DFT results

tantalum disilicide (No. 180), substitutional Nb impurity at the Si site (NbSi) by DFT-r2SCAN (remark: not checked against measurements) => Nb impurity formation energy, referenced to bulk Nb and bulk Si 2.04 eV
Ge(111) whose top-layer Ge atoms each carry one H, etch step I2(g) → I (on its neighbour I) + I (on the site's own Ge), with the surface's Ge-I parted (the first reaction of I2 near the Ge-Ge back bond of (*Ge)GeI3; once the site has reacted with 2 HI), simulation cell with a 1.25 nm² cross-section parallel to the surface by HSE06-D3(BJ)//r2SCAN+rVV10 (remark: r2SCAN+rVV10 missed its lab check on barriers; another bond may react more easily) => energy barrier from the adsorbed state 1.04 eV, transition-state energy relative to the separated reactants 0.21 eV, reverse activation barrier, Ea,rev 1.00 eV
amorphous ternary oxide containing gallium and zinc in a mole ratio of 1 to 5, O atom (bonded to 4 Zn; 3.09 Å from the defect) at interstitial H (charge -1; as a hydroxyl; nearest metals Zn at 2.4 Å, Zn at 2.6 Å, Zn at 2.7 Å, Zn at 2.7 Å and Zn at 2.7 Å) by DFT-r2SCAN (remark: such values missed their lab check; a learned potential made the glass; metals trap two of the electrons, and in HSE06 such forms are almost never as stable as charge +1; includes a lasting rearrangement of the glass) => NQCC C_Q for ¹⁷O -2.41 MHz, quadrupolar asymmetry 0.14
a free-standing (-111) film of 6 cation layers cut from monoclinic (P21/c) Hf0.5Zr0.5O2, Hf and Zr in alternate planes, bare, doped with 1 La for Hf and 1 F for O per 44 Å² cell, dopants in the outermost cation layer by r2SCAN on r2SCAN+rVV10 geometries (remark: not checked against measurements) => La incorporation energy from hexagonal La2O3 and HF with monoclinic HfO2 and H2O formed -2.357 eV per La, change in the vacuum level difference across the slab relative to the undoped slab (surface closer to the dopants minus surface farther away) -0.91 eV